Simulation summary

Task: estimate the MACE-MPA-0 (machine-learned potential) result for a neutral vacancy on the Zn sublattice (site 4 of 4) in Mg$_4$Zn$_4$S$_7$Se (Pm) (32-atom cell, from the pure elements).
Answer: formation energy 3.64 eV

Q: What does DFT-PBEsol give for a neutral vacancy on the Ru sublattice in Ca$_2$MgRuO$_6$ (C2/m) (40-atom cell)?
A: The mean density of states in a window of roughly ±0.4 eV centred on E$_F$ is 0.429 states/eV per atom, the spin polarisation of the electronic states near the Fermi level is -12.64 %, the total spin magnetic moment of the cell is 0.247 μ_B and the maximum spin magnetic moment on a single atom is 0.128 μ_B.